polar orthorhombic (Pca21) HfO2 with Sc on 6.25% of the cation sites and F on 3.12% of the anion sites, stress-free, one quasi-random Hf30Sc2O62F2 cell / LDA / mean static k value at fixed strain: 20.6 / low-frequency dielectric constant along [100], the long axis, at constant strain: 18.6 / static dielectric constant along b at fixed strain: 22.3 / clamped static relative permittivity along the polar axis c: 20.9
a shorted capacitor of polar (Pca21) Hf0.5Zr0.5O2 (001) on W(110) and under Mo(110), 8 cation planes thick, ordered alloy, bcc W and bcc Mo strained to fit the film, abrupt single-domain model, polarization counted from cubic fluorite, polarized toward the top interface / LDA on r²SCAN+rVV10 geometries (remark: not checked against measurements) / Ez in the film (+z along the out-of-plane polarization): -0.7 MV/cm
interstitial H in a non-crystalline In-Ga-Zn mixed oxide (In:Ga:Zn = 2:1:1 by moles of metal), structure 1, 171 atoms per cell / HSE06 (remark: a learned potential made the glass; not checked against measurements; the RPA puts such levels lower in energy) / thermodynamic transition level (+1/-1) below EC (most favorable site per charge state, only hydride configurations at q = -1): -0.92 eV / trap depth below EC of the (+1/-1) level, with the energetically preferred site taken for each charge: -0.58 eV
low-density a-InGaZnO4 model with ρ = 5.24 g·cm⁻³, O atom (bonded to 1 In, 1 Ga and 2 Zn; to 1 Ga and 2 Zn without the defect; 2.15 Å from the defect) at an O vacancy (charge 0; the missing O was bonded to 2 Ga and 1 Zn; nearest metals Ga at 1.5 Å, Ga at 1.6 Å, Zn at 1.9 Å, Zn at 3.1 Å and Ga at 3.7 Å) / r2SCAN (remark: not checked against measurements; a learned potential made the glass; with the core hole its sign may differ) / initial-state contribution to the O 1s binding energy shift from the average over O atoms in the defect-free film: 0.04 eV / change in the atom's initial-state O 1s binding energy on introducing the defect: 0.46 eV
amorphous SiOₓ with x = 1.75 (modelled as Si40O70), one H2O molecule, at one cell's lowest site, centred 2.71 Å from the nearest atom of the undisturbed glass, closest contact H to O 1.90 Å, at rest / r²SCAN+rVV10 (remark: the glass is a bond-switching model) / 7th largest harmonic wavenumber of the guest species with the host immobilized: 230 cm⁻¹ / 8th largest harmonic wavenumber of the guest species with the host immobilized: 140 cm⁻¹ / 9th largest harmonic wavenumber of the guest species with the host immobilized: 130 cm⁻¹
amorphous In-Ga-Zn oxide (In:Ga:Zn = 2:1:3), O atom (neighbours Ga at 1.93 Å (which has 4 O), Zn at 2.02 Å (3 O), Zn at 2.13 Å (4 O), In at 2.14 Å (5 O); 2.79 Å from the defect) at an O vacancy holding one H (charge +1; as H on metal; the missing O was bonded to 1 In, 1 Ga and 2 Zn; nearest metals Ga at 1.8 Å, Zn at 2.0 Å, Zn at 2.4 Å, In at 2.6 Å and Zn at 3.5 Å) / HSE06 ΔSCF on r²SCAN geometries (remark: not checked against measurements; a learned potential made the glass; without the cell's charged background, about 0.2 eV higher per unit of positive charge) / ΔEB(O 1s) with respect to the pristine-film O average: 0.77 eV
Pt5TlSi (P4/mmm), r2SCAN lattice parameters and atomic positions / r²SCAN with spin–orbit coupling / average Fermi velocity: 5.33 ×10⁵ m/s
beta-trisilicon tetranitride, B on the Si site (BSi), net magnetization 1 μB (q = 0), 0 μB (q = -1) / DD-r²SCAN (remark: such barriers missed their lab check, and real ones can be far lower) / Marcus hole-capture barrier, q = -1: 0.04 eV
the gas-phase ion-pair formation e⁻ + HfCl2(NH2)2 → HfCl(NH2)2⁺ + Cl⁻ + e⁻ / B2GP-PLYP-D3(BJ)//ωB97X-D3(BJ) (remark: not checked against measurements) / thermochemical threshold at 0 K: 8.32 eV
free pair of neutral manganese and germanium atoms, pair energy minus the sum of the isolated-atom energies, lowest state found / scalar-relativistic r²SCAN (remark: not checked against measurements) / energy relative to the separated atoms at R = 1.2 Å: 38.82 eV / energy relative to the separated atoms at R = 1.3 Å: 24.42 eV / energy relative to the separated atoms at R = 1.4 Å: 15.16 eV / energy relative to the separated atoms at R = 1.5 Å: 8.988 eV / energy relative to the separated atoms at R = 1.6 Å: 4.857 eV / energy relative to the separated atoms at R = 1.8 Å: 0.352 eV
CH2NH* dissociation to CH2N* + H* on the RhAl(110) surface exposing both Al and Rh / rev-vdW-DF2 (remark: not checked against measurements) / energy change of the surface reaction, each species adsorbed on its own: -0.37 eV
rutile TiO2 with 1 Ti replaced by Sn in a supercell of 8 formula units, coherent (110) epilayer on IrO2 substrate, SG P1 / PBEsol (remark: not checked against measurements) / lowest zone-center optical phonon frequency of the 24-atom cell without LO-TO splitting: 38 cm⁻¹ / max. optical phonon freq. at Γ (24-atom cell, no NAC): 807 cm⁻¹
Pca21-phase Hf0.5Zr0.5O2 doped with 3.12% Al and 3.12% Y (cation-site basis) and containing 1.56% compensating O vacancies (O-site basis), fully relaxed at zero stress, one Hf15Zr15AlYO63 special quasirandom structure, uniform switching path that exchanges the polar and spacer layers / PBEsol (remark: not checked against measurements) / ΔE between final and initial polarization states, E_final − E_initial, with dopants kept on their original sites: 21.9 meV per formula unit / switched charge density along c divided by two (Ps): 47.1 μC cm⁻²
Y-doped polar orthorhombic ZrO2 (Pca2₁) with Y on 6.25% of cation sites, compensating vacancies on 1.56% of O sites, and the dopants filling adjacent cation planes normal to b in turn, zero stress, Zr30Y2O63 supercell, homogeneous switching via Pbcm with O atoms crossing the cation planes / PBEsol (remark: the same calculation in r2SCAN+rVV10 missed its lab check; real films switch at far lower fields) / ideal coercive field from the steepest point of the switching energy profile, forward: 15.5 MV/cm / Ec,int from the path's maximum slope, backward direction: 15.4 MV/cm
interstitial H in a non-crystalline In-Ga-Zn mixed oxide (In:Ga:Zn = 2:1:2 by moles of metal), charge state -1, H bonded to Zn (1.63 Å) and In (1.89 Å), closest O 2.81 Å away from H / r2SCAN (remark: a learned potential made the glass; this method's wavenumbers just missed their lab check) / maximum harmonic vibrational wavenumber of H: 1648 cm⁻¹ / Bader charge on H: -0.42 e
gas-phase dissociation RhCp(C2Me2)(CO)⁻ (rearranged) → Rh(C2Me2)(CO)⁻ + Cp, C2Me2: 2-butyne / ωB97M-V//ωB97X-D3(BJ) (remark: not checked against measurements) / E_diss at 0 K: 2.02 eV